DFT results

InGaAlSb3 (Amm2, No. 38) was studied in AM05, where its DOS near EF (about ±0.4 eV) equals 0.371 states/eV per atom.
Within SevenNet-l3i5 (machine-learned potential), the neutral V_Au defect in Au (R-3m, No. 166) (27-atom host supercell, chemical potentials taken from the elemental phases) (remark: doubtful: it includes the strain energy of another functional's geometry) is found to have a formation enthalpy of 0.11 eV. In the lab, Au (fcc, Fm-3m) shows a vacancy formation energy of 0.98 eV.
the Rh2Ge (100) surface (Pnma, No. 62) (10.8 Å thick film) was studied in SOGGA, where its computed E_gap equals 0.00 eV.
Within DFT-PBEsol, PrMnGe (P4/nmm, No. 129) is found to have a mean atomic volume of 18.9 Å³ per atom.
Within vdW-DF-cx, Ru2Al3 (I4/mmm, No. 139) is found to have a DOS near EF (about ±0.4 eV) of 0.351 states/eV per atom.
Within rVV10, a free-standing 2D crystal of HfZrPtSe6 (Cm, No. 8) (2 layers thick) is found to have a CBM depth below vacuum of 4.84 eV.
thortveitite-type Sc2Ge2O7 was studied in DFT-HSE06, where its computed widest gap in the density of states around EF equals 6.334 eV and its computed energy separation between the highest filled and lowest empty states equals 6.334 eV.
The neutral F_i defect in Rb2TeO4 (I4/mmm, No. 139) (35-atom host supercell, chemical potentials taken from the elemental phases) was studied in DFT-PBEsol, where its formation enthalpy equals -0.16 eV.
the NbCu2 (110) surface (I4/mmm, No. 139) (9.6 Å thick film) was studied in r2SCAN+SOC (remark: doubtful: it includes the strain energy of another functional's geometry), where its γ_surf equals 2.04 J/m2.
The neutral Mg_Zr defect (12-fold site) in MgZr6Bi2 (P31m, No. 157) (27-atom simulation cell) was studied in DFT (LDA), where its DOS near EF (about ±0.4 eV) equals 0.885 states/eV per atom.
Within DFT-HSE06, a neutral Se-on-Te antisite in SrLaAgSeTe2 (Cmcm) (36-atom cell) is found to have a greatest distance moved by any host atom of 0.103 Å.
Within B3LYP, RbAuO (I4/mmm) is found to have a C44 of 6.90 GPa, a νH of 0.316, a longitudinal wave speed cL in a polycrystal of 2.515 km/s, a speed of sound (shear waves, polycrystal) of 1.304 km/s and a Debye characteristic temperature from elastic data of 146.9 K.
Within HISS+SOC, the Cs2PbBr4 (100) surface (C2/m, No. 12) (18.7 Å thick film) is found to have a computed minimum direct band gap of 3.690 eV.
Zr6CN3 (C2) was studied in DFT-PBEsol, where its longitudinal wave speed cL in a polycrystal equals 7.122 km/s, its speed of sound (shear waves, polycrystal) equals 4.186 km/s and its Debye characteristic temperature from elastic data equals 565.6 K.
In substituting for Zn in stannite Cu2ZnGeSe4 (I-42m) (1 in 4) was studied in DFT-HSE06, where its computed widest gap in the density of states around EF equals 0.505 eV and its computed energy separation between the highest filled and lowest empty states equals 0.000 eV. When undoped Cu2ZnGeSe4 (phase not stated) is measured, the band gap is 1.63 eV (direct).
Within DFT-r2SCAN, the N_Se defect (6-fold site) in Ti3Se4 (P6_3/m, No. 176) (6.25% N-doped) is found to have a lattice parameter a of 9.785 Å, a unit cell dimension c of 3.526 Å, an average distance from the dopant site to its 6 nearest neighbors of 2.263 Å and a volumetric strain based on volume per atom of -3.646 %.